First-principles data

1. a free-standing (100) film of 6 cation layers cut from antipolar orthorhombic (Pbca) HfO2, indexed on a 10.0 × 5.2 × 5.0 Å cell, with 1 × (O replaced by 2 F) on each face per 26 Å² cell: PBEsol on r²SCAN+rVV10 geometries (remark: not checked against measurements; the bare film is only metastable) ΔE_rxn per O exchanged for 2 F (clean-slab reference, HF consumed, H₂O formed, negative if favored) -2.425 eV